First-principles data

Fe2CoPd [P4/mmm] by EAM (force field) -> softest optical mode frequency at q = 0 (negative if unstable) 127.3 cm^-1
FeCoPt2 [Pmmm] by DFT-PBEsol -> softest optical mode frequency at q = 0 (negative if unstable) 85.55 cm^-1
ordered Hf0.5Ti0.5N [Pmmn] by DFT-PBE -> softest optical mode frequency at q = 0 (negative if unstable) 140.3 cm^-1
RhCo [P-6m2] by DFT-PBEsol -> softest optical mode frequency at q = 0 (negative if unstable) 162.0 cm^-1
ordered Ta0.5Nb0.5Ru [P4/mmm] by DFT-PBE -> softest optical mode frequency at q = 0 (negative if unstable) 105.3 cm^-1
ordered Sc0.5In0.5N [C2/m] by PET-OMat-S (machine-learned potential) -> softest optical mode frequency at q = 0 (negative if unstable) 106.3 cm^-1
GaAlAsBi [R3m] by DFT (LDA) -> softest optical mode frequency at q = 0 (negative if unstable) 40.74 cm^-1
Hf2Zr2S5Se3 [Cm] by PET-OMAD-S+D3(BJ) (machine-learned potential) -> softest optical mode frequency at q = 0 (negative if unstable) 49.49 cm^-1
GeSn2N4 [P2_1/m] by DFT-PBEsol -> softest optical mode frequency at q = 0 (negative if unstable) 61.83 cm^-1
TiCrC2 [R-3m] by PET-OMat-S (machine-learned potential) -> softest optical mode frequency at q = 0 (negative if unstable) 139.5 cm^-1
In4AlAs5 [R3m] by PET-MAD-S 1.6 (machine-learned potential) -> softest optical mode frequency at q = 0 (negative if unstable) 32.55 cm^-1
W3MoSi8 [Cmmm] by MACE-MPA-0 (machine-learned potential) -> softest optical mode frequency at q = 0 (negative if unstable) 110.3 cm^-1
TiNbSi4 [F222] by DFT-PBEsol -> softest optical mode frequency at q = 0 (negative if unstable) 183.1 cm^-1
MnBi2Se2Te2 [R3m] by MACE-MPA-0+D3(BJ) (machine-learned potential) -> softest optical mode frequency at q = 0 (negative if unstable) 32.65 cm^-1
ordered RhGe0.5Si0.5 [Pmn2_1] by PET-OMat-S (machine-learned potential) -> softest optical mode frequency at q = 0 (negative if unstable) 109.7 cm^-1
Nb3CN2 [P-6m2] by SevenNet-l3i5 (machine-learned potential) -> softest optical mode frequency at q = 0 (negative if unstable) 131.8 cm^-1
TiMoP2 [Imm2] by SevenNet-l3i5 (machine-learned potential) -> softest optical mode frequency at q = 0 (negative if unstable) 175.4 cm^-1
LiBC5 [Amm2] by PET-MAD-S 1.6 (machine-learned potential) -> softest optical mode frequency at q = 0 (negative if unstable) 235.7 cm^-1
Ti2Mo2CN [Imm2] by PET-OMat-S (machine-learned potential) -> softest optical mode frequency at q = 0 (negative if unstable) 156.5 cm^-1
Mn3S2Se [Immm] by PET-OMat-S (machine-learned potential) -> softest optical mode frequency at q = 0 (negative if unstable) 98.08 cm^-1
ordered PtGe0.5Si0.5 [P2_1/m] by PET-OMAD-S (machine-learned potential) -> softest optical mode frequency at q = 0 (negative if unstable) 30.48 cm^-1
HgZnSeTe [R3m] by PET-MAD-S 1.6+D3(BJ) (machine-learned potential) -> softest optical mode frequency at q = 0 (negative if unstable) 28.37 cm^-1
chromium vanadate [I4_1md] by DFT-PBE -> softest optical mode frequency at q = 0 (negative if unstable) -134.2 cm^-1
In2PBr [Pmn2_1] by DFT (LDA) -> softest optical mode frequency at q = 0 (negative if unstable) 30.35 cm^-1
Fe2CoNi [Pmmm] by DFT-PBE -> softest optical mode frequency at q = 0 (negative if unstable) 129.3 cm^-1
Co2Ni2Cu [R-3m] by MACE-MPA-0 (machine-learned potential) -> softest optical mode frequency at q = 0 (negative if unstable) 84.46 cm^-1
Cs5Sr2Sb3 [I4/mmm] by DFT-PBEsol -> softest optical mode frequency at q = 0 (negative if unstable) 23.34 cm^-1
YScN2 [C2/m] by DFT-PBEsol -> softest optical mode frequency at q = 0 (negative if unstable) 97.10 cm^-1
In2AlAs2Sb [Imm2] by SevenNet-0 (machine-learned potential) -> softest optical mode frequency at q = 0 (negative if unstable) 49.18 cm^-1
ordered PbS0.8Se0.2 [C2/m] by PET-OMat-S (machine-learned potential) -> softest optical mode frequency at q = 0 (negative if unstable) 29.38 cm^-1
ordered Zr0.8Ti0.2C [C2/m] by PET-MAD-S 1.6 (machine-learned potential) -> softest optical mode frequency at q = 0 (negative if unstable) 161.8 cm^-1
AgInSe2 [P4/nmm] by PET-OMat-S (machine-learned potential) -> softest optical mode frequency at q = 0 (negative if unstable) 25.02 cm^-1